Computed values

crystal & symmetry & system & method & remark & result \\
\hline
KLaTi2O6 & P4/mmm & starting from the Amm2 structure & HSE06 & - & calculated smallest direct gap 3.587 eV \\
MoAsBr & R3m & under 1 GPa & r2SCAN+rVV10 & - & volume 20.3 Å³/atom \\
Mg3ZnO4 & Pm-3m & - & rigid-ion Morse (force field) & - & elastic Debye temperature 753.9 K \\
MgZnSe2 & Cm & - & SevenNet-0 (machine-learned potential) & - & lowest optical phonon at the zone centre (negative if imaginary) 56.45 cm⁻¹ \\
MoCo2Al & Fm-3m & -1.5% uniaxial strain along [001] & EAM (force field) & - & energy relative to the unstrained cell 0.365 meV/atom; uniaxial stress, positive in tension -0.607 GPa \\
In3Al2As4P & R3m & - & MACE-MPA-0 (machine-learned potential) & without LO-TO splitting & highest zone-center phonon frequency 412 cm-1 \\
Pd5NiTe6 & P-3m1 & -2.25% uniaxial deformation along [0001], cell otherwise fixed & MS2 & - & density of states within about 0.4 eV of the Fermi level 0.550 states/eV per atom \\
Sc4InGaN6 & Pm & - & PBEsol & - & volume 11.1 Å³/atom \\